Simulation summary

Crystal & Space group & System & Functional & Result \\
\hline
MgZnSeTe & I2$_{1}$2$_{1}$2$_{1}$ & P = 8 GPa & HSE06 hybrid DFT & calculated smallest direct gap 2.581 eV \\
Ti2Ge5C7 & R3m & - & GFN1-xTB (tight binding) & hole mass (harmonic mean over directions) 0.820 m_e \\
lithium silver chloride Li$_{4}$AgCl$_{5}$ & R3m & - & vdW-DF-C09 & lowest optical phonon at the zone centre (negative if imaginary) 11.11 cm⁻¹ \\
Ti2InGa & P4/mmm & - & WC & volume 17.0 Å³ per atom \\